formula  symmetry  case  functional  vacuum work function [eV]  measured
B13C2  R-3m, No. 166  (10-11) slab, terminated by B over C  r²SCAN  5.08  -
FeSi-type RuSi  P213  (110) surface, ending in Si over RuSi  r²SCAN  5.19  -
monoclinic Bi2Rh  -  (010) slab, terminated by Bi over Rh  r²SCAN  4.30  -
Rh3V  Pm-3m, No. 221  (111) slab, terminated by Rh3V over Rh3V  r²SCAN  5.05  -
Mg6Sc2Y  P6/mmm, No. 191  (0001) slab, terminated by a half layer of YSc2 over 6 Mg  r²SCAN  2.97  -
La2NiGa10  I4/mmm  (101) surface, ending in La over Ga  r²SCAN  3.07  -
CrSe6V3  P-1, No. 2  (2-11) slab, terminated by 3 Se over CrV3  r²SCAN  5.21  -
Y2Sc2O  P4/mmm  (110) surface, ending in Sc2O over 2 Y  r²SCAN  2.69  -
IrO3 (iridium trioxide)  P6_322, No. 182  (10-11) slab, terminated by O over O and Ir  r²SCAN  6.53  -
B4Fe2V  Immm, No. 71  (011) slab, terminated by Fe over B  r²SCAN  4.42  -
indium antimonide-IV  Cmcm, No. 63  (001) slab, terminated by InSb over In  r2SCAN+rVV10  4.37  InSb (zinc blende, F-43m): work function 4.77 eV
Si2Ta3  P4/mbm, No. 127  (110) slab, terminated by Ta2Si2 over Si  r²SCAN  4.37  -
NdOs2Si2  I4/mmm, No. 139  (001) slab, terminated by Nd over Si  r²SCAN  2.31  -
S2Zr9  I4_1/amd, No. 141  (110) slab, terminated by 2 Zr over 2 Zr  r²SCAN  3.43  -
Ca2Ni12P7  P-6  (11-20) surface, ending in P over Ni (out of NiP) and Ni  r²SCAN  4.12  -
Gd5In3O  I4/mcm, No. 140  (102) slab, terminated by Gd over In  r²SCAN  3.25  -
Ga5IrU  P4/mmm, No. 123  (001) slab, terminated by a half layer of Ir over 2 Ga  r²SCAN  4.49  -
WNi4P16  C2/c  (100) surface, ending in 2 P over P  r²SCAN  5.38  -
CaLaN2Rh2  P-4m2, No. 115  (101) slab, terminated by Rh over Ca  r²SCAN  3.18  -
Al2BaGe2  I4/mmm, No. 139  (101) slab, terminated by a half layer of Ba over Al  r²SCAN  2.53  -
Co2Pt  C2/m, No. 12  (100) slab, terminated by CoPt over 2 Co  r²SCAN  4.71  -
Cu2RuO5  C2/m  (001) surface, ending in O over Ru  r²SCAN  5.93  -
CoGaZr  P-62m, No. 189  (10-10) slab, terminated by a half layer of CoGaZr over Ga  r²SCAN  3.98  -
CaCu3Y2  P4/mmm, No. 123  (100) slab, terminated by a half layer of Cu over CaY2  r²SCAN  3.50  -